Computed values

Zn₂SiAs₂Se (I4̄m2)
functional: r²SCAN
D_calc: 4.90 g/cm³
E_hull (compound itself excluded from the hull): 37 meV/atom
cohesive energy of the solid: 3.08 eV per atom

K2NiF4-type Sr₂MnO₄
functional: r2SCAN+U
remark: without LO-TO splitting
highest-frequency Γ mode without LO–TO splitting: 531 cm-1